Simulation summary

1. YSc5In2N8 (R3m), +1.5% uniaxial strain along [11-20]: r²SCAN volume 12 Å³ per atom
2. Mo2C (Pbcn, orthorhombic), at p = 7.5 GPa: CHGNet 0.3.0 (machine-learned potential) volume 12 Å³ per atom
3. LaNaPI (P4/mmm, tetragonal), fixed NaLaAsI cell: PET-OMat-S (machine-learned potential) bulk modulus 34 GPa
4. BaSrTiHfO6 (I-4), +2% biaxial strain in the (110) plane, other dimensions held: PBEsol mean distance to the nearest neighbour 2.152 Å, shortest distance from Ti to its first shell of neighbours 1.961 Å, longest distance from Ti to its first shell of neighbours 2.059 Å
5. InSc2Y3Sb6 (P3m1, trigonal): PBEsol elastic constant C33 89.80 GPa, elastic constant C44 37.17 GPa, Poisson's ratio (Hill average) 0.309, longitudinal speed of sound in a polycrystal 4.086 km/s, transverse speed of sound in a polycrystal 2.150 km/s, elastic Debye temperature 238.2 K
6. ordered Hf0.75Zr0.25O2 (Pmm2, orthorhombic): MACE-MPA-0 (machine-learned potential) volume 11 Å³ per atom
7. Ga5PAs2Sb2 (R3m): PET-OMat-S (machine-learned potential) energy of formation -0.2 eV per atom
8. ordered AlAs0.5Sb0.5 (P3m1, trigonal): PET-MAD-S 1.6 (machine-learned potential) volume 26 Å³ per atom
9. Fe2CoNi (Cm), at 5 GPa: LDA net moment 1.8 μB per atom
10. InGaAsSb (Pm): optB88-vdW (remark: doubtful: it includes the strain energy of another functional's geometry) energy relative to the Pmm2 order 4.278 meV/atom
11. AlB3N2P2 (P3m1, trigonal): r²SCAN hole mass (harmonic mean over directions) 0.372 m_e
12. TiSiO4 (Cmmm): PET-MAD-S 1.6+D3(BJ) (machine-learned potential) volume 9 Å³ per atom
13. Ag2I3 (R-3c): PBE energy of formation -0.2 eV per atom
14. ordered Sn0.2Si0.8C (I-4m2, tetragonal): r²SCAN calculated band gap 1.4 eV
15. ordered Mg0.375Zn0.625O (P3m1, trigonal), P3m1-ordered, unlike-pair fraction 25%: HSE03 calculated smallest direct gap 2.780 eV
16. Cu3MnVSb4 (P63/mmc): PBE largest spin moment on one atom 1.860 μB